formula & space group & case & method & remark & result \\
\hline
Zn6WO8 & Fm-3m & - & LDA & - & formation enthalpy -1.53 eV per atom \\
tetragonal AgI & P4/nmm & +3% biaxial strain in the (001) plane, other dimensions held & GFN1-xTB (tight binding) & doubtful: it relaxed to a cell whose proportions differ from the given one's by over 8% & lowest ω_opt(Γ) (< 0 if imaginary) -36.45 cm⁻¹ \\